DFT (PBEsol) predicts that Ba2 Bi1 Br1 Ca2 Te2 [I4/mmm] has a bulk modulus of 29 GPa.